First-principles data

At the r2SCAN+rVV10 level, GaSiTe3 (space group P-31m) shows a conduction-band effective mass of 0.34 m0. At the r2SCAN+U level, AlCr2VO6 (space group R3, no. 146) shows a conduction-band effective mass of 13.00 m0.